the P6₃mc phase of GaN with 2.08% of its gallium atoms replaced by tin (9.2×10²⁰ cm⁻³) (periodically doped with neutral impurities, r2SCAN cell parameters from before doping, excluding SOC) was studied in HSE06 on r2SCAN geometries (remark: this method missed its lab check), where its m_opt,∥c (undoped host, RBA, matched electron concentration) equals 0.376 mₑ and its optical mass tensor component normal to c for undoped host bands rigidly filled to the same electron density equals 0.423 mₑ.